[HSE06] gallium aluminum antimonide Ga5AlSb6 in Pmm2, no. 25, gallium-site zinc (site 2 of 3), 1 in 10: computed widest gap near the Fermi level = 0.801 eV, computed gap between filled and empty levels = 0.000 eV
[MS1] Heusler MgNi2In in Fm-3m, no. 225, magnesium-site tin, 1 in 8: density of states within about 0.4 eV of the Fermi level = 0.591 states/eV per atom
[LDA] Si4C3Ge in Pm, no. 6, neutral germanium vacancy (site 2 of 2), 32-atom cell: density of states within about 0.4 eV of the Fermi level = 0.121 states/eV per atom
[EV93] intermetallic BaScZn2 in P4/mmm, no. 123, (110) slab, 5.0 Å film: work function = 2.48 eV
[r2SCAN] intermetallic Hf3Ti2Pt3 in P63/mcm, no. 193, neutral platinum vacancy, 32-atom cell, from the pure elements: formation energy = 4.78 eV
[r2SCAN+D3(BJ)] Ti3Sn6S6P2Se10 in Cm, far pair (remark: doubtful: it includes the strain energy of another functional's geometry): interaction energy of the pair (negative for attraction) = -0.556 eV
[rVV10] vanadium(III) chloride in P-31m, no. 162, two-dimensional structure, 1 layer: net magnetic moment = 0.50 μB per atom
[PBEsol] CoBiS2 in C2/m: density of states within about 0.4 eV of the Fermi level = 0.309 states/eV per atom, shear modulus (Hill average) = 26.42 GPa, Young's modulus (Hill average) = 72.67 GPa, Poisson's ratio (Hill average) = 0.375, longitudinal speed of sound in a polycrystal = 4.297 km/s, transverse speed of sound in a polycrystal = 1.920 km/s